Computed values

r2SCAN predicts that AlPd8 (I4/mmm, #139) (at 3 GPa) has a density of states within about 0.2 eV of the Fermi energy of 1.016 states/eV per atom.
PBEsol gives SnGaIrCa (Cmc2_1, #36) (at 0.5 GPa) a density of states within about 0.2 eV of the Fermi energy of 0.476 states/eV per atom.
r2SCAN gives Fe3Al (Fm-3m) (+1.5% uniaxial strain along [110]) (remark: doubtful: the cells may differ in a second way, such as a distortion that only some of them made, so their differences needn't come from the stated change) a density of states within about 0.2 eV of the Fermi energy of 0.563 states/eV per atom, a mean Fermi velocity ⟨v_F⟩ of 4.341 10⁵ m/s, a spin polarization near the Fermi level of -39.37 %, a maximum local spin moment of 2.639 μ_B, an orbital magnetic moment of the most magnetic element of 0.056 μ_B and an elastic strain energy of -12.56 meV atom⁻¹. As measured, unstrained Fe3Al (Fm-3m) has an ordered moment of 1.46 μB (for Fe, Fe II site, average).
vdW-DF2 gives SnAgSb (P3m1, #156) (-0.5% biaxial strain in the (0001) plane) a density of states within about 0.2 eV of the Fermi energy of 0.532 states/eV per atom, a mean Fermi velocity ⟨v_F⟩ of 6.998 10⁵ m/s, an elastic strain energy of 0.215 meV atom⁻¹ and a mean biaxial stress (tension positive) of -0.135 GPa.
r2SCAN gives CuFe2Ta3 (P4/mmm, #123) a density of states within about 0.2 eV of the Fermi energy of 0.715 states/eV per atom, a spin polarization near the Fermi level of 47.54 % and a maximum local spin moment of 1.649 μ_B.
LDA predicts that Ag2Nb3 (P6_3/mmc, #194) has a density of states within about 0.2 eV of the Fermi energy of 0.867 states/eV per atom.
r2SCAN gives C40 TaSi2 (P6_422, #181) (+1% uniaxial strain along [11-20]) a density of states within about 0.2 eV of the Fermi energy of 0.324 states/eV per atom, an elastic strain energy of 1.573 meV atom⁻¹ and a uniaxial stress (tension positive) of 3.523 GPa.
PBEsol gives Al2NiPt2Ru3 (P4/mmm, #123) (+5.4% shear strain between [001] and [110]) a density of states within about 0.2 eV of the Fermi energy of 0.926 states/eV per atom, an elastic strain energy of 21.15 meV atom⁻¹ and a shear stress component of 9.455 GPa.